| Formula | Symmetry | Functional | Shear modulus G [GPa] | E-modulus [GPa] |
|---|---|---|---|---|
| La2Dy2Mg2InAl | P-4m2 | r2SCAN | 29.4 | 73.6 |
| Nb4C3N | R-3m | r2SCAN | 186 | 465 |